First-principles data

beta-NaBH₄ (space group P4₂/nmc) by PBE -> formation enthalpy -0.33 eV per atom; vs experimental value: NaBH4 (Fm-3m): formation enthalpy -188.6 kJ/mol (298 K)
yttrium iron bromide YFe₂Br (space group P-3m1), transition: Curie by LDA linear response, mean field -> Curie temperature TC in the mean-field approximation (linear-response method) 914 K
BaFe2O4 (space group P-31m) by PBE -> formation enthalpy -1.86 eV per atom
Sm4Fe3TiO12 (space group P-1) by r2SCAN+U -> volume 11.8 Å³ per atom
barium nickel fluoride BaNi₂F₆ (space group Fm-3m) by r²SCAN -> maximum local magnetic moment 1.68 Bohr magnetons, saturation magnetization 0.00 T, energy of the lowest non-ferromagnetic order relative to the ferromagnetic state -118 meV per magnetic atom
strontium lead oxide Sr₃PbO₄ (space group Pm-3m) by r²SCAN -> magnetic moment per atom 0.00 μB per atom
chromium oxide Cr₇O₁₂ (space group P312) by r2SCAN+U -> formation enthalpy -2.15 eV per atom
LiMnO2 (space group Cmc21) by r2SCAN+U+rVV10 -> ρ_calc 3.93 g cm⁻³; vs experimental value: LiMnO2 (orthorhombic, Pmmn): density 4.2 g/cm³
thorium ruthenium phosphide ThRuP (space group P-6m2) by r2SCAN+rVV10 -> magnetic moment per atom 0.00 μB per atom
cobalt boride CoB₂ (space group Pnma) by r²SCAN -> formation enthalpy -0.04 eV per atom
copper platinum fluoride CuPtF₆ (space group P-1) by r2SCAN+rVV10 -> maximum local magnetic moment 0.77 Bohr magnetons, saturation magnetization 0.12 T, energy of the lowest non-ferromagnetic order relative to the ferromagnetic state 1 meV per magnetic atom
GaVMoO7 (space group Pm) by PBE -> calculated VBM–CBM gap 3.51 eV
mercury fluoride HgF₂ (space group Fm-3m) by QSGW -> calculated VBM–CBM gap 5.78 eV
iron gallium oxide FeGa₃O₆ (space group Pm) by r²SCAN -> ρ_calc 5.38 g cm⁻³, E_compound − E_competing phases 81 meV atom⁻¹, E_coh 4.93 eV per atom
Y-Pt-Sn compound YPt₂Sn (space group Fm-3m), (110)-oriented surface by r²SCAN -> electron work function 3.48 eV
NaLaBiFeO₆ (space group P2₁) by r2SCAN+U -> calculated VBM–CBM gap 1.51 eV